{"formula": "BaBiPo8", "sg": "I4mm", "xc": "r2SCAN+rVV10", "formation energy per atom [eV/atom]": -0.32}
{"formula": "Na2PtSe2", "sg": "Cmc2_1, #36", "xc": "r2SCAN", "ρ_calc [g/cc]": 5.88, "energy above the convex hull of competing phases [meV/atom]": -34, "atomisation energy per atom [eV/atom]": 3.55}
{"formula": "BiBr4Te2", "sg": "P-1, #2", "xc": "r2SCAN+rVV10", "ρ_calc [g/cc]": 5.29, "energy above the convex hull of competing phases [meV/atom]": 18, "atomisation energy per atom [eV/atom]": 2.45}
{"formula": "Li3Pd2Si2Zn", "sg": "R3m, #160", "xc": "r2SCAN", "formation energy per atom [eV/atom]": -0.49}
{"formula": "thorium germanate", "sg": "Cmcm, #63", "xc": "r2SCAN", "net spin moment [Bohr magnetons per atom]": 0.00}
{"formula": "Dy2Ga3Pt4", "sg": "R-3m, #166", "xc": "r2SCAN", "atomic volume [Å3/atom]": 18.1}
{"formula": "In3S2TeTl3", "sg": "P31m, #157", "xc": "r2SCAN", "atomic volume [Å3/atom]": 29.7}
{"formula": "ordered K0.5Li0.5TaO3", "sg": "P4mm, #99", "xc": "r2SCAN", "net spin moment [Bohr magnetons per atom]": 0.00}